Calculated properties

B2GP-PLYP-D3(BJ)//ωB97X-D3(BJ) gives the gas-phase dissociative ionization e⁻ + NiCp(allyl) → NiCp + allyl⁺ + 2 e⁻ (remark: not checked against measurements) an E_th (thermochemical, 0 K) of 11.33 eV.

CCSD(T)//ωB97X-D3(BJ) predicts that the electron-induced loss of a singly charged hydrogen cation from gas-phase GaH(NH3) leaving neutral Ga(NH3) and 2 free electrons (remark: not checked against measurements) has an E_th (thermochemical, 0 K) of 16.45 eV.

ωB97M-V//ωB97X-D3(BJ) gives the gas-phase ion-pair formation e⁻ + GaH3(NCMe) → GaH2(NCMe)⁺ + H⁻ + e⁻ (NCMe: acetonitrile) (remark: not checked against measurements) an E_th (thermochemical, 0 K) of 8.01 eV.

r2SCAN-D4//ωB97X-D3(BJ) gives the gas-phase dissociative electron attachment e⁻ + AlMeI → AlMe + I⁻ (remark: not checked against measurements) an E_th (thermochemical, 0 K) of -0.50 eV.

B2GP-PLYP-D3(BJ)//ωB97X-D3(BJ) gives the gas-phase dissociative ionization e⁻ + HNEtMe → CH2NHMe + CH3⁺ + 2 e⁻ (parent molecule: ethylmethylamine) (remark: this method's mean absolute error is over its lab check's limit) an E_th (thermochemical, 0 K) of 13.12 eV.

CCSD(T)//ωB97X-D3(BJ) gives the gas-phase dissociative electron attachment e⁻ + IrO2H → IrO2⁻ + H (remark: not checked against measurements; some of this molecule's thresholds have a large triples correction) an E_th (thermochemical, 0 K) of -0.07 eV.

r2SCAN-D4//ωB97X-D3(BJ) gives the gas-phase dissociative ionization e⁻ + WCpH2 → WCpH⁺ + H + 2 e⁻ (remark: not checked against measurements; a ground state's spin is unsure) an E_th (thermochemical, 0 K) of 9.27 eV.

PBE0-D3(BJ)//ωB97X-D3(BJ) gives dissociative electron capture by gaseous Cr(PF3)2 to form the Cr(PF3)⁻ anion and neutral PF3 (remark: not checked against measurements) an E_th (thermochemical, 0 K) of -0.31 eV.

ωB97M-V//ωB97X-D3(BJ) gives the gas-phase dissociative electron attachment e⁻ + TiO(OH)2 → Ti(OH)2 + O⁻ (remark: not checked against measurements; unsure, as CCSD(T) disagrees) an E_th (thermochemical, 0 K) of 5.17 eV.

r2SCAN-D4//ωB97X-D3(BJ) gives the gas-phase reaction e + RuCl2(NH2) → NH2⁺ + RuCl2 + 2e (remark: not checked against measurements) an E_th (thermochemical, 0 K) of 13.36 eV.

CCSD(T)//ωB97X-D3(BJ) predicts that the gas-phase ion-pair formation e⁻ + tBuOH → (CH3)2COH⁺ + CH3⁻ + e⁻ (parent molecule: tert-butanol) (remark: not checked against measurements) has an E_th (thermochemical, 0 K) of 9.78 eV.

CCSD(T)//ωB97X-D3(BJ) gives the gas-phase dissociative ionization e⁻ + AlMe(SiMe3) → AlMe⁺ + SiMe3 + 2 e⁻ (remark: not checked against measurements) an E_th (thermochemical, 0 K) of 9.23 eV.

ωB97M-V//ωB97X-D3(BJ) predicts that the gas-phase dissociative ionization e⁻ + PtHMe3 → PtHMe2⁺ + CH3 + 2 e⁻ (remark: not checked against measurements) has an E_th (thermochemical, 0 K) of 8.72 eV.

ωB97M-V//ωB97X-D3(BJ) gives the reaction Si2F6(g) + e⁻ → SiF3⁺(g) + SiF3(g) + 2e⁻ (parent molecule: hexafluorodisilane) (remark: not checked against measurements) an E_th (thermochemical, 0 K) of 12.74 eV.

r2SCAN-D4//ωB97X-D3(BJ) gives the gas-phase ion-pair formation e⁻ + SnHBr → SnBr⁺ + H⁻ + e⁻ (remark: not checked against measurements) an E_th (thermochemical, 0 K) of 8.92 eV.

ωB97M-V//ωB97X-D3(BJ) predicts that the gas-phase ion-pair formation e⁻ + nBuSH → CH3CH2CH2CH2S⁺ (rearranged) + H⁻ + e⁻ (parent molecule: 1-butanethiol) (remark: not checked against measurements) has an E_th (thermochemical, 0 K) of 9.02 eV.

CCSD(T)//ωB97X-D3(BJ) gives the gas-phase dissociative electron attachment e⁻ + CH2(SiCl3)2 → SiCl3CH2SiCl2⁻ + Cl (parent molecule: bis(trichlorosilyl)methane) (remark: not checked against measurements) an E_th (thermochemical, 0 K) of 2.02 eV.

r2SCAN-D4//ωB97X-D3(BJ) gives the gas-phase dissociative ionization e⁻ + GeH4 → GeH3⁺ + H + 2 e⁻ (remark: not checked against measurements) an E_th (thermochemical, 0 K) of 11.63 eV.

r2SCAN-D4//ωB97X-D3(BJ) gives the gas-phase dissociative ionization e⁻ + GaH(OEt) → GaH + OEt⁺ (rearranged) + 2 e⁻ (remark: not checked against measurements) an E_th (thermochemical, 0 K) of 8.83 eV.

PBE0-D3(BJ)//ωB97X-D3(BJ) predicts that the gas-phase ion-pair formation e⁻ + Co(MeCp)(CO)2 → Co(CO)2⁺ + MeCp⁻ + e⁻ (remark: not checked against measurements) has an E_th (thermochemical, 0 K) of 8.65 eV.

PBE0-D3(BJ)//ωB97X-D3(BJ) gives the gas-phase dissociative ionization e⁻ + RhOBr2 → RhBr2⁺ + O + 2 e⁻ (remark: not checked against measurements; a ground state's spin is unsure) an E_th (thermochemical, 0 K) of 13.01 eV.

CCSD(T)//ωB97X-D3(BJ) predicts that the gas-phase dissociative ionization e⁻ + BH3(OMe2) → BH2(OMe2)⁺ + H + 2 e⁻ (remark: not checked against measurements) has an E_th (thermochemical, 0 K) of 9.32 eV.

PBE0-D3(BJ)//ωB97X-D3(BJ) predicts that the polar dissociation of an isolated TaHCl3 molecule to TaHCl2⁺ and Cl⁻ by electron impact (remark: not checked against measurements) has an E_th (thermochemical, 0 K) of 8.87 eV.

ωB97M-V//ωB97X-D3(BJ) predicts that the gas-phase dissociative ionization e⁻ + InMe2(SiMe3) → InMe(SiMe3)⁺ + CH3 + 2 e⁻ (remark: not checked against measurements) has an E_th (thermochemical, 0 K) of 8.04 eV.